When TiSi [Fm-3m] is calculated with r2SCAN, the shear modulus is 28 GPa and the Young's modulus is 78 GPa. Measurements on TiSi (Pnma) find a Young's modulus of 214.84 GPa.